{"compound": "Hf3Sn2Se5Te5", "space_group": "P1", "system": "neutral Se_{i} center, simulation box of 30 atoms", "method": "rev-vdW-DF2", "near-Fermi-level density of states (DOS, window half-width ≈ 0.4 eV) [states/eV per atom]": 0.285}
{"compound": "tetragonal Pt3Al", "space_group": "P4/mbm", "system": "substitutional vanadium impurity at the Pt site (site 1 of 3), 1 out of 24", "method": "GGA-PBEsol", "remark": "doubtful: the cell's symmetry or starting geometry may have kept it from a lower structure", "near-Fermi-level density of states (DOS, window half-width ≈ 0.4 eV) [states/eV per atom]": 0.561, "spin polarization P close to the Fermi level [%]": 13.15, "total spin moment m_s of the cell [μB]": 0.673, "maximum local spin moment [μB]": 0.803}
{"compound": "ordered TiTa0.5Nb0.5C2", "space_group": "Pmmm", "system": "P_{C} center (next to 2 Ta and 4 Ti), 1 out of 16", "method": "r²SCAN", "near-Fermi-level density of states (DOS, window half-width ≈ 0.4 eV) [states/eV per atom]": 0.298}
{"compound": "LaTaO4 (lanthanum tantalate)", "space_group": "I4_1/a", "system": "(101) surface plane, 9.7 Å thick film", "method": "r²SCAN", "calculated E_g (direct) [eV]": 4.723}
{"compound": "AuCu5Sn3Bi3", "space_group": "P3m1", "system": "Fe_{Cu} center (site 1 of 5), 1 out of 15", "method": "r²SCAN", "near-Fermi-level density of states (DOS, window half-width ≈ 0.4 eV) [states/eV per atom]": 0.404, "spin polarization P close to the Fermi level [%]": -4.68, "total spin moment m_s of the cell [μB]": 2.791, "maximum local spin moment [μB]": 2.767}
{"compound": "In2Sb4Se4Te5", "system": "Ge_{Sb} center (site 3 of 4) in a sheet, x_Ge = 25%", "method": "HSE", "calculated maximum bandgap in the neighbourhood of the Fermi energy [eV]": 0.624, "calculated E_gap (HOMO-LUMO) [eV]": 0.000}
{"compound": "CoNi7Ge4", "space_group": "Pm", "system": "neutral V_{Ni} center (site 5 of 7), simulation box of 24 atoms", "method": "r²SCAN+rVV10", "near-Fermi-level density of states (DOS, window half-width ≈ 0.4 eV) [states/eV per atom]": 0.470}
{"compound": "(010) Cd2OS surface", "space_group": "Cm", "system": "7.7 Å thick film", "method": "r²SCAN+D3(BJ)", "surface formation energy [J m-2]": 0.7}
{"compound": "Hf4ZrS8Te2", "space_group": "P3m1", "system": "neutral Te vacancy (next to 3 Zr), 45-atom cell", "method": "HSE06+D3(BJ)", "near-Fermi-level density of states (DOS, window half-width ≈ 0.4 eV) [states/eV per atom]": 0.239}
{"compound": "CrN", "space_group": "I4/mmm", "system": "H substituting for N, 1 in 16", "method": "GGA-PBEsol", "length of lattice vector a [Å]": 2.881, "lattice parameter c [Å]": 4.028, "doped-site bond distance d_avg, averaged over the 6 nearest neighbours [Å]": 2.031, "change in average atomic volume [%]": -1.128}
{"compound": "Rb2Sb2Al2O7", "space_group": "P-3m1", "system": "Cl substituting for O (5-fold site), 1 in 14", "method": "optB86b-vdW", "total spin moment m_s of the cell [μB]": 1, "maximum local spin moment [μB]": 0.284}
{"compound": "ordered CuI0.25Cl0.75", "space_group": "P-43m", "method": "r²SCAN", "E_form [eV atom⁻¹]": -0.5}
{"compound": "Cd5ZnS4Te2", "space_group": "P3m1", "method": "HSE", "calculated maximum bandgap in the neighbourhood of the Fermi energy [eV]": 0.680, "calculated E_gap (HOMO-LUMO) [eV]": 0.680}
{"compound": "Ag3CuIn4Te8", "space_group": "P-4", "system": "Zr_{In} center (site 2 of 3), 1 out of 8", "method": "r²SCAN", "length of lattice vector a [Å]": 6.419, "lattice parameter c [Å]": 12.89, "doped-site bond distance d_avg, averaged over the 4 nearest neighbours [Å]": 2.812, "change in average atomic volume [%]": 0.266}
{"compound": "(0001) hexagonal C40 titanium disilicide surface", "system": "8.7 Å thick film", "method": "HSE03", "near-Fermi-level density of states (DOS, window half-width ≈ 0.2 eV) [states/eV per atom]": 0.369}
{"compound": "(110) FeRh5Ga4 surface", "space_group": "P4/mmm", "system": "4.2 Å thick film", "method": "BEEF-vdW", "WF [eV]": 4.9}
{"compound": "(110) CsCl-type LiTl surface", "system": "12.1 Å thick film", "method": "r²SCAN+SOC", "remark": "doubtful", "surface formation energy [J m-2]": 0.5}
{"compound": "YPt2In", "system": "slab cut parallel to the (010) plane, around 9 Å in thickness, indices relative to the ordered structure's axes", "method": "HISS", "WF [eV]": 4.2}
{"compound": "Zr2VTe6", "space_group": "C2/m", "system": "two-dimensional crystal, 2-layer", "method": "r²SCAN+D3(BJ)", "WF [eV]": 5.3}
{"compound": "(10-10) Fe3Co2Pt surface", "space_group": "P-3m1", "system": "10.5 Å thick film", "method": "HSE", "remark": "doubtful: it includes the strain energy of another functional's geometry", "surface formation energy [J m-2]": 2.4}
{"compound": "(100) Mg2ScSn3 surface", "space_group": "Cmmm", "system": "4.5 Å thick film", "method": "GGA-PBEsol", "remark": "doubtful", "near-Fermi-level density of states (DOS, window half-width ≈ 0.2 eV) [states/eV per atom]": 0.796}
{"compound": "ordered In0.5Ga0.5Se0.25S0.75", "space_group": "Fmm2", "method": "HSE", "calculated band gap [eV]": 0.4}
{"compound": "Hf5AlPb2", "space_group": "I4/mcm", "system": "(101) surface, 9.8 Å film", "method": "HSE", "remark": "doubtful: it includes the strain energy of another functional's geometry", "surface formation energy [J m-2]": 1.6}
{"compound": "TiNb2Mo4Al", "space_group": "R-3m", "system": "neutral Al_{Mo} center (14-fold site), 32-atom simulation cell, with respect to the elemental phases", "method": "PET-MAD-S 1.6 (machine-learned potential)", "E_form [eV]": -1.0}